First-principles data

With DFT (PBE), we obtain for the (11-20) surface of Mn2SbBi (P-6m2) (slab thickness = 4.2 Å) a surface formation energy of 0.61 J/m^2. Calculations on MgPb (C2/m) with DFT (PBE) yield a computed band gap Eg of 0.00 eV. With DFT (PBEsol), we obtain for Co substituting for Cr in a sheet of Cr2F3Cl3 (12.5% Co) (remark: doubtful: the result may owe much to the strain of another method's geometry) a CBM depth below vacuum of 5.88 eV. With PET-OMat-S (machine-learned potential), we obtain for Fe2PtPd (Pmmm) a volume per atom of 13.1 Å³/atom. Calculations on the point defect Va_In^0 (next to 4 P) in In2Ga2P3As (R3m) (calculated in a cell of 32 atoms) with r²SCAN+D3(BJ) (remark: doubtful: the moment doesn't fit the electron count, so bands are partly filled on this k-mesh) yield a computed widest band gap in the vicinity of the Fermi level of 0.635 eV and a computed E_LUMO − E_HOMO of 0.000 eV. With GFN1-xTB (tight binding), we obtain for Al6SbP2As3 (Cm) a K0 of 70 GPa. With vdW-DF-cx, we obtain for the (1 0 0) surface of YFe2B2 (I4/mmm) (slab thickness = 5.4 Å) a work function Φ of 3.87 eV. With DFT-LDA, we obtain for ordered Bi2Se1.5Te1.5 (C2/m) a computed band gap Eg of 0.21 eV. Calculations on ordered Ga0.8Al0.2As (Cm) with DFT-LDA yield a volume per atom of 22.3 Å³/atom. Calculations on a two-dimensional crystal of TiSnS2Se2 with DFT (PBE) yield a lattice parameter along the a axis of 3.590 Å, a cell length b of 6.515 Å, a mean nearest-neighbour distance of 2.518 Å, a z_max − z_min of the atomic positions of 3.018 Å and a mean nearest-neighbour (NN) distance of selenium for a coordination number of 3 of 2.681 Å. Calculations on a neutral H interstitial in Ge (P43212) (24-atom cell) with DFT (PBE) yield a max. displacement of host atoms of 0.623 Å. Calculations on the point defect Va_Pt^0 in BaPtP (P213) (24-atom cell, μi = μi(pure element)) with r2SCAN meta-GGA yield an E_f of 1.93 eV. Calculations on the (110) surface of theta-Al2O3 (C2/m) (11.4 Å film) with PBE0@PBE yield a computed band gap Eg of 5.78 eV. Measurements on bulk Al2O3 (θ, C2/m) find a band gap of 7.4 eV. Calculations on Ga2TeSSe (Cc) with DFT (PBE) yield a me* of 0.15 m_e. With DFT (PBE), we obtain for the (0 0 1) surface of InTe (Fm-3m) (slab thickness = 12.6 Å) a surface formation energy of 0.15 J/m^2. With PET-MAD-S 1.6 (machine-learned potential), we obtain for K2RbAu3Sb2 (R3m) a K0 of 23 GPa. Calculations on the (0 1 0) surface of CaCdS2O8 (Amm2) (slab thickness = 6.9 Å) with DFT (PBEsol) yield a surface formation energy of 0.23 J/m^2. Calculations on Ge3Si12P (P1) (small pair separation) with GFN1-xTB (tight binding) yield a computed E_LUMO − E_HOMO of 0.215 eV. With DFT (PBEsol), we obtain for ordered Ge0.5Si0.5O2 (F222) a me* of 0.39 m_e. Calculations on MoIr (P-6m2) with DFT (PBEsol) yield a D(E) averaged from about 0.2 eV below to about 0.2 eV above EF of 0.744 states/eV per atom and a mean Fermi velocity ⟨vF⟩ of 5.991 10⁵ m/s. With DFT (PBEsol), we obtain for AlGaF6 (R-3) (remark: doubtful: it includes the strain energy of another functional's geometry) a ΔEf of -3.14 eV/atom. Calculations on the (11-20) surface of CuPt-type GaAs0.5Sb0.5 (slab thickness = 10.4 Å) with PBE+D3(BJ) yield a computed band gap Eg of 0.51 eV. As measured, bulk GaAs0.5Sb0.5 (alloy, F-43m) has a band gap of 0.81 eV. With DFT (PBE), we obtain for the point defect Va_Ni^0 in gaspéite (NiCO3) (calculated in a cell of 30 atoms) an average displacement of first-nearest-neighbor atoms away from the defect site of 0.154 Å and a max. displacement of host atoms of 0.270 Å. Calculations on the (1 1 1) surface of antifluorite Rb2Se (slab thickness = 9.2 Å) with DFT (PBEsol) yield a surface formation energy of 0.15 J/m^2.